1. interstitial O diffusion along the Σ5 (310)[001] symmetric tilt boundary of CsCl-type RhAl: RPBE (remark: not checked against measurements) E_segr vs the same defect in bulk RhAl (<0 = bound) -2.57 eV